Compound, Symmetry, Case, Functional, Remark, Result, experiment
Al2CdS4, I41/amd, -, MS2, -, calculated largest energy gap near the Fermi level 3.041 eV; calculated E_gap (HOMO-LUMO) 3.041 eV, "Al2CdS4 (tetragonal, I-4): band gap = 4.2 eV (approximate)"
Al2BaTe4 (100) surface, I422, d_slab = 16.9 Å, DFT-r2SCAN, doubtful: it includes the strain energy of another functional's geometry, surface energy per unit area 0.18 J/m², -